Computed values

We ran DFT (LDA) on Ba2InSbSe5 in Cmc21 (-1.5% biaxial strain in the (001) plane) and found that its conduction-band effective mass is 0.19 m0.

We ran DFT (LDA) on ordered CsSn0.5Ge0.5Br3 in P4/m (+2.4% biaxial strain in the (100) plane, other dimensions held) and found that its conduction-band effective mass is 0.12 m0.

When Li2PdH4 in I4/mmm is calculated with DFT-PBEsol, the conduction-band effective mass is 0.33 m0.

When ordered In0.5Ga0.5Se in P-6m2 (+0.8% biaxial strain in the (0001) plane) is calculated with PBEsol+D3(BJ), the conduction-band effective mass is 0.08 m0.

When ordered Ge0.25Sn0.75O2 in P2/m is calculated with DFT-PBEsol, the conduction-band effective mass is 0.19 m0.

We ran DFT-PBEsol on CaLa2TiO6 in P21/c (-0.75% uniaxial strain along [010]) (remark: doubtful: the differences between the cells may be largely numerical noise or rounding) and found that its conduction-band effective mass is 1.66 m0.

When rutile-type calcium dibromide in P42/mnm (+1% uniaxial strain along [110]) is calculated with DFT-PBE, the conduction-band effective mass is 0.74 m0.

When ordered W0.25Mo0.75Se0.25Te1.75 in P3m1 (+1.5% biaxial strain in the (0001) plane, other dimensions held) is calculated with rev-vdW-DF2 (remark: doubtful: the gap is so narrow that the bands may be inverted), the conduction-band effective mass is 0.46 m0.